{"formula": "defect complex V_O + 2 H near the heterointerface of an amorphous HfO2 film on amorphous SiO2", "case": "0.8 Å from interface 1 on the amorphous SiO2 side", "xc": "HISS", "remark": "one site in one model; a metastable level in HSE06; the same calculation in HSE06 missed its lab check", "thermodynamic transition level ε(+2/+1) relative to the valence band maximum of amorphous HfO2 [eV]": 5.32, "thermodynamic transition level ε(+1/0) relative to the valence band maximum of amorphous HfO2 [eV]": 1.82}